First-principles data

[r²SCAN ΔSCF on r²SCAN+rVV10 geometries] α-cristobalite SiO2(101) with 4.9 NH2 per nm², surface Si atom (bonded to 4 O; 2.4 Å below the surface's top heavy atom; one of 4 alike) (remark: its lab check passed, but had no case like this; one of several forms of this termination; the surface is metastable, as it has a lower form): silicon 2p3/2 ionisation energy referred to the vacuum level and calibrated against one measured line = 107.11 eV, silicon 2p3/2 core-electron binding energy shift (ΔCEBE) from the same level in the substrate = 0.09 eV, initial-state contribution to the Si 2p3/2 core-level shift relative to the substrate peak = 0.06 eV, Si 2p3/2 XPS shift due to final-state effects, measured from the substrate's own peak = 0.03 eV
[PBEsol ΔSCF on r²SCAN+rVV10 geometries] bare Si(100) p(2×2) surface with tilted dimers, surface Si atom (bonded to 3 Si, and to O of the adsorbate; 0.3 Å below the adsorbate-free surface's top heavy atom) beside reacted CF3COOH (split into C2F3O2 (on Si) and H (on Si)), adsorption density 0.85 nm⁻² (remark: other products may be lower): Si 2p3/2 XPS binding energy referred to the vacuum level of the surface before adsorption and calibrated to a single measured peak = 105.18 eV, silicon 2p3/2 core-electron binding energy shift (ΔCEBE) from the same level in the substrate = 0.84 eV